DFT results

1. NaBe₂AsH₂ (space group P2₁/m): r2SCAN shifted to the HSE06 gap photon energy hν at the 1 per micron onset of direct absorption 3.68 eV, calculated optical absorption onset relative to E_g 0.26 eV, photon energy hν at the 10 per micron onset of direct absorption 4.10 eV, α_dir(589 nm) 0.00 per μm, η_max of an ideal 0.5 μm thick solar cell (direct transitions only) 0.6 %
2. CsPbBiI₆ (space group P312): r2SCAN+rVV10 V/N 50.6 Å^3/atom
3. Ta2NbIr (space group Fm-3m): r²SCAN real dielectric function ε_1(633 nm) -8.7, imaginary permittivity ε″ at 633 nm 46
4. Ti3TaC4 (space group Cmmm): r²SCAN shear modulus 216 GPa, Young's modulus 516 GPa, Poisson's ratio σ 0.20, theoretical density 7.44 g/cm³, bulk modulus 282 GPa, universal elastic anisotropy index 0.00
5. Sc₂NiAl₈ (space group P4/mmm): r²SCAN principal component of the electric field gradient at the scandium site -0.04 ×10²¹ V/m², electric field gradient asymmetry η at the scandium nucleus 0.00, magnitude of the Sc quadrupole coupling constant 0.229 MHz, highest NQR transition frequency for Sc 0.049 MHz, principal component of the electric field gradient at the nickel site 0.63 ×10²¹ V/m², electric field gradient asymmetry η at the nickel nucleus 0.00
6. RbCd₃Cl₇ (space group C2/m): r2SCAN+rVV10 E_f -1.55 eV per atom
7. AlCrO₃ (space group R-3): r2SCAN+U m_h* (ab plane) 9.7 m_0, m*_h,∥c 22 m_0
8. Cu₇V₆O₁₉ (space group P-1): r2SCAN+U 24 component of the elastic stiffness tensor in Voigt notation -6.3 GPa, 25 component of the elastic stiffness tensor in Voigt notation 2.4 GPa, 26 component of the elastic stiffness tensor in Voigt notation 2.8 GPa, 34 component of the elastic stiffness tensor in Voigt notation 20.5 GPa, 35 component of the elastic stiffness tensor in Voigt notation 9.6 GPa, 36 component of the elastic stiffness tensor in Voigt notation 9.7 GPa
9. TiPd2Pt9 (space group P4/mmm): r²SCAN volume-normalised absorption cross-section of a small spherical particle in water over 400–700 nm 12 μm²/μm³, volume-normalised absorption cross-section of a small spherical particle in water over 700–1350 nm 2.4 μm²/μm³
10. CaSbS3 (space group Pnma): r²SCAN dip position in the reflection spectrum 520 nm, R at the reflectance dip 27 %
11. Ba₃La₃MgTe₈ (space group R-3m): r2SCAN+rVV10 real dielectric function ε_1(633 nm) 6.8, imaginary permittivity ε″ at 633 nm 0.34
12. Y₂MgAu₃Ga₄ (space group P-4m2): r²SCAN calculated energy band gap 0.00 eV
13. Bi₂Se₂S (space group Immm): r2SCAN+rVV10 shifted to the HSE06 gap long-wavelength refractive index 4.46, optical permittivity ε_opt 19.9, 589 nm refractive index 5.48, Δn (long-wavelength limit) 1.493, optical birefringence at 589 nm 1.589, photon energy hν at the 1 per micron onset of direct absorption 0.87 eV
14. Fe₅Pt₄Au (space group P4/mmm): r²SCAN imaginary part of the interband dielectric function at 0.5 eV 30, imaginary part of the interband dielectric function at 0.75 eV 20, imaginary part of the interband dielectric function at 1 eV 18, imaginary part of the interband dielectric function at 1.25 eV 22, imaginary part of the interband dielectric function at 1.5 eV 22, imaginary part of the interband dielectric function at 2 eV 26
15. Ba2Cu2PuS5 (space group C2/m): r²SCAN principal component of the electric field gradient at the barium site -5.69 ×10²¹ V/m², electric field gradient asymmetry η at the barium nucleus 0.68, magnitude of the Ba quadrupole coupling constant 32.5 MHz, highest NQR transition frequency for Ba 17.4 MHz, principal component of the electric field gradient at the copper site 2.00 ×10²¹ V/m², electric field gradient asymmetry η at the copper nucleus 0.43
16. InAl₂Br₈ (space group C2/m): r2SCAN+rVV10 V/N 32.6 Å^3/atom
17. Pd(AsF₆)₂ (space group P-1): r2SCAN+rVV10 palladium 4d occupation number per atom 8.2, DOS-weighted average of E − E_VBM over occupied Pd 4d states -1.17 eV, arsenic 4s occupation number per atom 0.6, DOS-weighted average of E − E_VBM over occupied As 4s states -9.70 eV, arsenic 4p occupation number per atom 0.9, DOS-weighted average of E − E_VBM over occupied As 4p states -5.87 eV
18. Re₂P (space group Pnma): r²SCAN imaginary part of the interband dielectric function at 0.5 eV 26, imaginary part of the interband dielectric function at 0.75 eV 17, imaginary part of the interband dielectric function at 1 eV 12, imaginary part of the interband dielectric function at 1.25 eV 14, imaginary part of the interband dielectric function at 1.5 eV 19, imaginary part of the interband dielectric function at 2 eV 25
19. Ta6WFe5 (space group Cmmm): r²SCAN 44 component of the elastic stiffness tensor in Voigt notation 84.5 GPa, 55 component of the elastic stiffness tensor in Voigt notation 81.8 GPa, 66 component of the elastic stiffness tensor in Voigt notation 94.7 GPa
20. Hf₂Ni₂Be₁₅ (space group R-3m): r²SCAN imaginary part of the interband dielectric function at 3 eV 10, imaginary part of the interband dielectric function at 5 eV 8.8
21. SrIr3Zn2 (space group P6/mmm): r²SCAN μ_0M_s 0.096 T, DOS spin polarization at E_F -59 %
22. RbBi(SeO₄)₂ (space group P-3): r²SCAN E_f -1.09 eV per atom
23. Na₃LaCe₂Se₆ (space group C2/m): r2SCAN+rVV10 average electron effective mass 6.90 m_0
24. Rb₃LaCe₂Se₆ (space group C2/m): r2SCAN+rVV10 highest spin moment in any atom-centred sphere 1.02 Bohr magnetons
25. Li₂Ce₂Ge₃ (space group Cmcm): r²SCAN E_f -0.75 eV per atom
26. Ta₂PdSe₄S₂ (space group C2/m): r2SCAN+rVV10 bulk modulus K 41 GPa
27. Ti6NbRu5 (space group Immm): r²SCAN Fermi-level density of states 0.66 per eV per atom
28. Mg₅Rh₃ (space group I4/mmm): r²SCAN volume-normalised absorption cross-section of a small spherical particle in water over 400–700 nm 26 μm²/μm³, volume-normalised absorption cross-section of a small spherical particle in water over 700–1350 nm 5.0 μm²/μm³
29. Hf₁₀AgSb₅ (space group I422): r²SCAN V/N 21.2 Å^3/atom
30. MgCoAs2O7 (space group P21/c): r2SCAN+U cobalt 3d occupation number per atom 7.2, DOS-weighted average of E − E_VBM over occupied Co 3d states -2.34 eV, arsenic 4s occupation number per atom 0.5, DOS-weighted average of E − E_VBM over occupied As 4s states -9.51 eV, arsenic 4p occupation number per atom 1.2, DOS-weighted average of E − E_VBM over occupied As 4p states -5.62 eV
31. MgZn₆Ga₆ (space group Immm): r²SCAN Zn 3d contribution to N(E_F) in states per eV per Zn atom 0.012, Ga 4s contribution to N(E_F) in states per eV per Ga atom 0.11, Ga 4p contribution to N(E_F) in states per eV per Ga atom 0.32
32. SmRhSi3 (space group I4mm): r²SCAN ⟨q_Bader⟩(Sm) 1.60 e, ⟨q_Bader⟩(Rh) -1.63 e, ⟨q_Bader⟩(Si) 0.01 e